DFT results

## Sr3CrO5 (#123)
r2SCAN+U results
largest atomic magnetic moment: 1.61 Bohr magnetons
J_s: 0.00 T
min(E_non-FM) − E_FM: -29 meV per magnetic atom

## LiPO2F2 (lithium difluorophosphate) (#105)
DD-r2SCANH results
E_g^dir − E_g (DD-r2SCANH): 0.00 eV

## ZrIn3 (Pm-3m)
r2SCAN results
net spin moment: 0.00 Bohr magnetons per atom

## K2TlBi (#225)
HSE06 results
calculated energy band gap: 0.79 eV

## GdY3Au4 (#229)
r2SCAN results
largest atomic magnetic moment: 7.16 Bohr magnetons
J_s: 0.45 T
Fermi-level spin polarization magnitude: 4 %
min(E_non-FM) − E_FM: 25 meV per magnetic atom

## HgPtF6 (#166)
HSE06 results
calculated energy band gap: 2.40 eV

## Cs2ReI6 (#225)
r2SCAN+rVV10 results
D_calc: 5.44 g/cm³
signed distance to the hull of all other phases (positive above): -49 meV per atom
cohesive energy E_c: 2.93 eV per atom

## Ca3HgN (#63), element: F
r2SCAN results
absolute value of the volume change per inserted fluorine atom: 9.7 Å³

## double perovskite Sr2LuTaO6
HSE06 results
calculated energy band gap: 4.51 eV

## LaSbTe (Pnma)
PBE results
V/N: 31.7 Å³ per atom

## MnCrTcO6 (#102)
r2SCAN+U results
net spin moment: 0.00 Bohr magnetons per atom

## Tl2ZnSiTe4 (I-42m)
r2SCAN+rVV10 results
D_calc: 6.95 g/cm³
signed distance to the hull of all other phases (positive above): -12 meV per atom
cohesive energy E_c: 3.00 eV per atom

## ScZr2NbCo2 (#42)
PBEsol results
V/N: 16.9 Å³ per atom

## Ag3NiTeF3 (#182)
PBE results
heat of formation: -0.86 eV per atom

## TaRe3 (#221), NSP calculation
r2SCAN results
elastic shear modulus: 66 GPa
Young's modulus E: 185 GPa

## CsMo3S3 (#176)
r2SCAN results
D_calc: 5.05 g/cm³
cohesive energy E_c: 4.75 eV per atom

## LiVMoO6 (Cm)
r2SCAN+rVV10 results
D_calc: 4.05 g/cm³
signed distance to the hull of all other phases (positive above): 9 meV per atom
cohesive energy E_c: 5.64 eV per atom

## Na4NiO4 (P42/nmc)
r2SCAN results
D_calc: 2.53 g/cm³
cohesive energy E_c: 3.51 eV per atom

## Pb2ZnWO6 (lead zinc tungstate) (#146)
an optimally tuned hybrid with spin-orbit coupling results
calculated energy band gap: 3.67 eV

## CaMn2O4 (Fddd)
r2SCAN results
heat of formation: -2.45 eV per atom

## InSBr (indium sulfide bromide) (#14)
GW (G₀W₀@r2SCAN) results
calculated energy band gap: 3.74 eV

## BaAgAs (#194)
r2SCAN results
r2SCAN electronic dielectric constant: 12.98

## monoclinic Li2ZrO3 (C2/c)
r2SCAN results
K_0: 110 GPa

## BaZn2 (#74), compare: mixture
RPBE results
V_0 (RPBE): 28.34 Å³ per atom
formation energy computed using the RPBE functional: -0.203 eV per atom